Mg2O5Sc2 [P6_3/mmc]; DFT-r2SCAN; calculated Eg (direct) 3.913 eV